Calculated properties

reaction CoH* → Co* + H* on the Co/Si-terminated CoSi<sub>2</sub>(110) surface; optB88-vdW//rev-vdW-DF2 (remark: this method puts whole depositions too far uphill); ΔE<sub>r</sub> (each adsorbed species calculated separately): -0.14 eV